Sc4SnTe4 (C2/m) by r²SCAN+rVV10 → plasma frequency 1.53 eV, √⟨v_F²⟩ 4.38 ×10⁵ m/s, interconnect figure of merit ρλ 93.7 ×10⁻¹⁶ Ω m², ħω_p,min 1.38 eV, largest intraband plasma frequency 1.72 eV, resistivity × MFP along the best axis 76.8 ×10⁻¹⁶ Ω m²
TaWSe₄ (P6̄m2, no. 187) by r²SCAN+rVV10 → plasma frequency 1.73 eV, √⟨v_F²⟩ 3.17 ×10⁵ m/s, interconnect figure of merit ρλ 53.1 ×10⁻¹⁶ Ω m², ħω_p,min 0.64 eV, largest intraband plasma frequency 2.07 eV, resistivity × MFP along the best axis 37.3 ×10⁻¹⁶ Ω m²
Sc₅NiPd₄ (P4/mmm, no. 123) by r2SCAN → plasma frequency 6.13 eV, √⟨v_F²⟩ 6.39 ×10⁵ m/s, interconnect figure of merit ρλ 8.67 ×10⁻¹⁶ Ω m², ħω_p,min 5.91 eV, largest intraband plasma frequency 6.23 eV, resistivity × MFP along the best axis 8.31 ×10⁻¹⁶ Ω m²
Y₆AuBr₁₀ (P1̄, no. 2) by r²SCAN+rVV10 → plasma frequency 1.59 eV, √⟨v_F²⟩ 3.06 ×10⁵ m/s, interconnect figure of merit ρλ 61.3 ×10⁻¹⁶ Ω m², ħω_p,min 1.19 eV, largest intraband plasma frequency 1.89 eV, resistivity × MFP along the best axis 45.6 ×10⁻¹⁶ Ω m²